Task: estimate the DFT (PBE) result for BiRuO3 (space group R3c) (+1.6% biaxial strain in the (0001) plane, other dimensions held).
Answer: ⟨d_NN⟩ 2.155 Å, shortest O–X distance (X in the first shell) 2.089 Å and maximum first-shell O–neighbour separation r_max 2.103 Å

Q: What does DFT (LDA) give for tetragonal barium iron tantalate (space group #123) (shear strain of +3% between the [001] and [110] directions)?
A: The ⟨d_NN⟩ is 2.116 Å, the shortest Ba–X distance (X in the first shell) is 2.673 Å and the maximum first-shell Ba–neighbour separation r_max is 2.991 Å.

Q: What does DFT (PBE) give for cubic V₆GaSi (space group #200) (+3% biaxial (001) strain at constant perpendicular cell length)?
A: The ⟨d_NN⟩ is 2.437 Å, the shortest Ga–X distance (X in the first shell) is 2.703 Å and the maximum first-shell Ga–neighbour separation r_max is 2.740 Å.

Q: What does DFT (r2SCAN) give for monoclinic CdHgZn₂S₄ (space group #8) (-3.6% biaxial (010) strain at constant perpendicular cell length)?
A: The ⟨d_NN⟩ is 2.327 Å, the shortest Hg–X distance (X in the first shell) is 2.449 Å and the maximum first-shell Hg–neighbour separation r_max is 2.497 Å.

Q: What does DFT (PBE) give for rhombohedral Hf₃Zr₂CN₄ (space group #160) (lattice fixed to that of Hf₃Ti₂CN₄)?
A: The ⟨d_NN⟩ is 2.219 Å and the average nearest-neighbor distance at the 6-coordinate Zr site is 2.237 Å.

Q: What does DFT (PBEsol) give for monoclinic ordered Sn₀.₃₇₅Ge₀.₆₂₅ (space group #6) (shear strain of +1.5% between the [100] and [010] directions)?
A: The ⟨d_NN⟩ is 2.564 Å, the shortest Sn–X distance (X in the first shell) is 2.604 Å and the maximum first-shell Sn–neighbour separation r_max is 2.771 Å.

Task: estimate the DFT (PBEsol) result for PtNi3Al4 (space group Cmmm) (+1.5% shear strain between [001] and [010]).
Answer: ⟨d_NN⟩ 2.491 Å, shortest Al–X distance (X in the first shell) 2.472 Å and maximum first-shell Al–neighbour separation r_max 3.102 Å

Task: estimate the DFT (r2SCAN) result for Sn2SiGeO8 (space group Pmmm) (+1% uniaxial strain along [100], other dimensions held).
Answer: ⟨d_NN⟩ 1.908 Å, shortest Sn–X distance (X in the first shell) 1.972 Å and maximum first-shell Sn–neighbour separation r_max 2.064 Å

Q: What does DFT (PBEsol) give for trigonal barium antimonate (space group #162) (-3.6% biaxial (11-20) strain at constant perpendicular cell length)?
A: The ⟨d_NN⟩ is 2.050 Å, the shortest Ba–X distance (X in the first shell) is 2.582 Å and the maximum first-shell Ba–neighbour separation r_max is 2.617 Å.

Task: estimate the DFT (PBEsol) result for orthorhombic Ge₂SiN₄ (space group #74) (shear strain of +5.4% between the [001] and [100] directions).
Answer: ⟨d_NN⟩ 1.893 Å, shortest Ge–X distance (X in the first shell) 1.851 Å and maximum first-shell Ge–neighbour separation r_max 1.993 Å

Q: What does DFT (PBE) give for monoclinic CaCd₂ZnO₄ (space group #6) (shear strain of +2.4% between the [010] and [001] directions)?
A: The ⟨d_NN⟩ is 2.114 Å, the shortest O–X distance (X in the first shell) is 1.978 Å and the maximum first-shell O–neighbour separation r_max is 2.307 Å.

Q: What does DFT (PBEsol) give for rhombohedral Mg₅In (space group #155) (lattice fixed to that of Mg₅Au)?
A: The ⟨d_NN⟩ is 3.009 Å and the average nearest-neighbor distance at the 12-coordinate In site is 3.035 Å.